First-principles data

compound & symmetry & system & functional & remark & ΔH_f [eV per atom] \\
\hline
ordered In0.25Ga0.75As & Cm & Cm-ordered, unlike-pair fraction 46% & SevenNet-0+D3(BJ) (machine-learned potential) & - & -0.26 \\
SrGa2 & P6/mmm & - & SevenNet-0 (machine-learned potential) & - & -0.49 \\
Ge2SbAuTe5 & P3m1 & - & rev-vdW-DF2 & - & -0.05 \\
AgSnN & P6_3mc & - & SevenNet-0 (machine-learned potential) & - & 0.36 \\
Al6C3N2 & R-3m & - & DFT-PBE & - & -0.52 \\
ordered AlP0.5As0.5 & R3m & - & DFT (LDA) & - & -0.56 \\
CoAg & R-3m & - & DFT-PBEsol & - & 0.45 \\
RuCoB2 & I-4m2 & - & DFT-PBEsol & - & -0.31 \\
GaTaS2Se2 & P2/m & - & r2SCAN+rVV10 & doubtful: it includes the strain energy of another functional's geometry & -0.79 \\
ScAlO3 & R3 & R3-ordered, unlike-pair fraction 50% & PBE+D2 & doubtful: it includes the strain energy of another functional's geometry & -3.27 \\
Hf2GeSiO8 & I-4 & - & DFT-PBE & doubtful: it includes the strain energy of another functional's geometry & -2.93 \\
Al4N2AsSb & P-42m & - & DFT-r2SCAN & - & -0.57 \\
Bi3AlO6 & Imm2 & - & DFT-PBE & doubtful: it includes the strain energy of another functional's geometry & -1.30 \\
PtNi3Si4 & Pm & - & DFT-PBE & - & -0.54 \\
ordered Ge0.75Sn0.25 & P-6m2 & - & DFT-PBE & - & 0.06 \\
FeCoPtNi & Pmmm & - & DFT-PBE & - & -0.15 \\